Computed values

With r²SCAN, at 0 K, by one route, we obtain for RbNaFe2O4 in P21 a Ps of 1.0 μC/cm2.

Calculations on lithium metagermanate (Li2GeO3) in #36 with r²SCAN, at 0 K, by one route yield a Ps of 78.7 μC/cm2.